We ran r2SCAN on r2SCAN+rVV10 geometries on a surface O atom (bonded to Si, and to Sb of the adsorbate; 0.4 Å below the adsorbate-free surface's top heavy atom) beside the adsorbed product of the step O-SbCl2* + Se(SiMe3)2 → O-SbCl(Se(SiMe3))* + SiMe3Cl (earlier: SbCl3 binds at O-H and loses Cl as HCl) on (101) face of alpha-cristobalite SiO$_{2}$ carrying 4.9 hydroxyls per square nanometre as single silanols (coverage 0.61 per nm²) (remark: the product may have lower forms) and found that its ground-state q$_{Bader}$(O) is -1.47 e.

We ran r2SCAN on r2SCAN+rVV10 geometries on an O atom (bonded to C; one of 3 alike) of intact adsorbed dicobalt hexacarbonyl tert-butylacetylene on clean (0001) face of Al$_{2}$O$_{3}$ in the alpha phase (coverage 0.73 per nm²) (remark: a bond of the surface opens) and found that its ground-state q$_{Bader}$(O) is -1.14 e and its initial-state ΔBE(O 1s) range across like atoms (max − min) is 0.11 eV.

We ran r2SCAN on r2SCAN+rVV10 geometries on an O atom (bonded to C, and to Hf of the surface) of intact adsorbed RuCpEt(CO)2 on hydroxylated m-HfO$_{2}$(-111) with terminal and bridging OH coverages of 2.3 and 2.3 nm⁻² (coverage 0.76 per nm²) and found that its ground-state q$_{Bader}$(O) is -1.22 e, its atoms-in-molecules (AIM) charge on O with the core vacancy present and its charge counted is -0.75 e and its number of electrons gained by the adsorbate on core-hole formation from Bader analysis, which overestimates the charge transfer is 0.12.

We ran r2SCAN on Ga on Hf's site next to Ta on Hf's site in HfZrO4 (Pc) (polar orthorhombic phase, Hf and Zr in alternate (001) planes, charge 0, atom: O with 1 Ga at 2.06 Å, 2 Zr at 2.17 to 2.36 Å and 1 Ta at 2.21 Å, 2.1 Å from the defect) and found that its O Bader charge q (ground state) is -1.31 e and its change in O Bader charge relative to the perfect crystal is 0.03 e.

When C substituting for O neighboring Ta substituting for Zr in m-ZrO$_{2}$ (charge -1, on the O site with 4 Zr at 2.15 to 2.27 Å) is calculated with r2SCAN, the q$_{Bader}$(O) at 2.3 Å from the defect centre (mean of 2 atoms, lower-valued of 2 distinct sets there) is -1.34 e, the Bader charge of one O atom 2.3 Å from the defect center (higher value of the 2 types at that distance) is -1.28 e, the Q_O (Bader, single atom at r = 2.6 Å from the defect centre) is -1.28 e, the Q_Zr (Bader, single atom at r = 2.6 Å from the defect centre) is 2.52 e, the Q_Zr (Bader, single atom at r = 2.7 Å from the defect centre) is 2.54 e and the Q_O (Bader, single atom at r = 2.7 Å from the defect centre) is -1.34 e.

When N substituting for O neighboring Si substituting for La in hexagonal La$_{2}$O$_{3}$ (#164) (charge 0, on the O site with 4 La at 2.37 to 2.45 Å) is calculated with r2SCAN, the Q_O (Bader, single atom at r = 3.6 Å from the defect centre) is -1.37 e, the mean Bader charge on 2 La atoms at 3.8 Å from the defect centre is 2.09 e, the Q_La (Bader, single atom at r = 4.0 Å from the defect centre) is 2.10 e, the Q_O (Bader, single atom at r = 4.1 Å from the defect centre) is -1.44 e, the Q_O (Bader, single atom at r = 4.3 Å from the defect centre) is -1.40 e and the mean Bader charge on 2 La atoms at 5.7 Å from the defect centre is 2.09 e.

We ran r2SCAN on r2SCAN+rVV10 geometries on a surface O atom (bonded to 4 Zn; 0.2 Å below the adsorbate-free surface's top heavy atom) beside the adsorbed product of the step Si2Cl6 → SiCl3* + SiCl3* (SiCl3 = trichlorosilyl) on bare wurtzite ZnO(10-10) (coverage 0.75 per nm²) (remark: the product may have lower forms) and found that its ground-state q$_{Bader}$(O) is -1.26 e and its atoms-in-molecules (AIM) charge on O with the core vacancy present and its charge counted is -0.80 e.

We ran r2SCAN on r2SCAN+rVV10 geometries on an O atom (bonded to Mo) of intact adsorbed MoO2Cl2 on bare diamond(100), with symmetric dimers (2×1) (coverage 0.99 per nm²) (remark: partly dissociated, with a bond stretched by over 18%) and found that its ground-state q$_{Bader}$(O) is -0.71 e.

When Ti substituting for Hf neighboring an O vacancy defect in hafnon (HfSiO$_{4}$) (charge 0, atom: O with 1 Si at 1.66 Å, 1 Ti at 2.06 Å and 1 Hf at 2.22 Å, 2.1 Å from the defect) is calculated with r2SCAN (remark: the vacancy's electrons may be shared out unevenly), the O Bader charge q (ground state) is -1.46 e and the change in O Bader charge relative to the perfect crystal is 0.02 e.